Simulation summary

surface reaction AlH(CH3)2(ads) + RuCl2(CO)3(ads) → AlH(CH3)2Cl(ads) + RuCl(CO)3(ads) on Al/Ru-terminated RuAl(110) by RPBE//rev-vdW-DF2 (remark: this method puts whole depositions too far uphill) -> energy of reaction with all species adsorbed separately 0.08 eV
amorphous Si2N2O with 1.7 NH2, 3.4 OH and 3.4 NH per nm², reaction NH2* + H2S → SH* + NH3 (surface group's replacement), cell area 1.18 nm² by HSE06-D3(BJ)//r2SCAN+rVV10 (remark: not checked against measurements; its edge-sharing tetrahedra may be unusually reactive; one patch of a glass that a learned potential made; the by-product is still bonded) -> energy change on going from infinitely separated reactants to surface-bound products, before any desorb -0.16 eV, desorption energy of the gas-phase product 0.08 eV
Si(100)-(2×1), with one Cl on each dimer atom, etch step (*Ge)SiCl3 + *Si-Cl → *Ge-*Si + SiCl4(g), where the two that stay were already bonded before the step (SiCl4 leaving, with a neighbour's Cl; once the site has reacted with 2 Cl2; Ge in place of two of the site's Si neighbours), 1.18 nm² cell by RPBE//r2SCAN+rVV10 (remark: not checked against measurements; includes the strain of a crowded layer) -> reaction energy with the adsorbed products as the final state -2.03 eV
amorphous SiO2 with 4.1 OH per nm², reaction O-H* + Zr(NMe2)4 → O-Zr(NMe2)3* + HNMe2 (first ligand exchange), 1.45 nm² cell by rev-vdW-DF2//r2SCAN+rVV10 (remark: not checked against measurements; one patch of a glass that a learned potential made; other bonds change too) -> overall reaction energy ΔE (isolated reactants → isolated products) -1.51 eV, energy change on going from infinitely separated reactants to surface-bound products, before any desorb -2.28 eV, desorption energy of the gas-phase product 0.77 eV
amorphous MgAl2O4, reaction Al-O + HF → Al-F + H-O of one molecule with one Al-O bond, at one 1.76 Å bond picked for a low transition state, with the attacked Al bonded to 4 O, and the leaving O to 2 Al and 1 Mg at angles of 109° and 151° to the bond by r2SCAN on r2SCAN+rVV10 geometries (remark: the same calculation in r2SCAN+rVV10 missed its lab check on reaction energies; a learned potential made the glass; other bonds change too; the search is unsure in glasses with a metal; the attacked bond doesn't fully break) -> reaction energy relative to the gas-phase molecule and the pristine glass (negative = exothermic) -0.63 eV
non-crystalline Al$_{3}$O$_{3}$N, reaction Al-N + HCl → Al-Cl + H-N of one molecule with one Al-N bond, attack at Al with 1 O and 3 N nearest neighbors, breaking a typical 1.84 Å bond to N, which has 4 Al neighbors and bond angles of 102°, 107° and 118° with that bond by r2SCAN+rVV10 (remark: this method missed its lab check on reaction energies; a learned potential made the glass; other bonds change too; the search is unsure in glasses with a metal; the molecule falls apart with no barrier; the attacked bond doesn't fully break; includes a lasting rearrangement of the glass) -> reaction energy relative to the gas-phase molecule and the pristine glass (negative = exothermic) 2.21 eV
the reaction TiF3* → TiF2* + F* on Si/Ti-terminated Ti5Si3(0001) by r2SCAN+rVV10//rev-vdW-DF2 (remark: this method puts whole depositions too far uphill; run without spin, with rev-vdW-DF2's change with spin added; the program warned about an electronic state) -> energy of reaction with all species adsorbed separately -0.44 eV
elementary step Ta(N(CH$_{3}$)$_{2}$)4(NH$_{3}$)(ads) → Ta(N(CH$_{3}$)$_{2}$)4(NH$_{2}$)(ads) + H(ads) on N-terminated ε-TaN(10$\bar{1}$1) by r2SCAN+rVV10//rev-vdW-DF2 (remark: this method puts whole depositions too far uphill) -> energy of reaction with all species adsorbed separately -1.77 eV
reaction cyclo[CH2CH2CH2CHCH]* → cyclo[CH2CH2CHCHCH]* + H* on Mo/N-terminated β-Mo2N(001) by rev-vdW-DF2 (remark: not checked against measurements) -> energy of reaction with all species adsorbed separately -0.47 eV
CHC* → C2* + H* step on a η2-CuAl(001) slab with Al/Cu termination, Miller indices referred to axes b < c < a by rev-vdW-DF2 (remark: not checked against measurements) -> energy of reaction with all species adsorbed separately 0.29 eV
elementary step TiI4(ads) + SiCl3(ads) → TiI3(ads) + SiCl3I(ads) on Si/Ti-terminated C54 TiSi2(131) (a < b < c axis setting) by r2SCAN+rVV10//rev-vdW-DF2 (remark: this method puts whole depositions too far uphill; an adsorbate has partly split) -> energy of reaction with all species adsorbed separately 0.78 eV
the reaction Co(tmeda)Cl2* → Co(CH3N(CH2)CH2CH2N(CH3)CH3)Cl2* + H* on Co/Si-terminated CoSi2(110), tmeda: tetramethylethylenediamine by optB88-vdW//rev-vdW-DF2 (remark: this method puts whole depositions too far uphill) -> energy of reaction with all species adsorbed separately -0.40 eV
the reaction SiH3CH3* → CH3* + SiH3* on Si-terminated PtSi(011) (axes b < a < c) precovered with 3.8 CH3 per nm², 1.58 nm² cell by optB88-vdW//rev-vdW-DF2 (remark: not checked against measurements) -> energy of reaction with all species adsorbed separately -1.18 eV
reaction iPr-amd* → CH3CH(CH3)NC(CH3)NC(CH3)CH3* + H* on Al-terminated Ni2Al3(10-11), iPr-amd: N,N'-diisopropylacetamidinate by rev-vdW-DF2 (remark: not checked against measurements) -> energy of reaction with all species adsorbed separately -0.14 eV
SiF$_{3}$CH$_{3}$(ads) → SiF$_{2}$CH$_{3}$(ads) + F(ads) on the Pt(111) surface by rev-vdW-DF2 (remark: not checked against measurements) -> energy of reaction with all species adsorbed separately 1.12 eV
otherwise H-covered InN(0001), reaction OH* + H* → H2O(g) (recombinative desorption) at two neighbouring top atoms (In-OH and In-H), H on three top atoms in four, 1.30 nm² cell by r2SCAN+rVV10 (remark: not checked against measurements; a structure isn't fully relaxed; its electronic state is in doubt; the surface rearranged as it relaxed) -> ΔE(ads. products), pre-desorption reaction energy 0.43 eV, desorption energy of the gaseous product 1.02 eV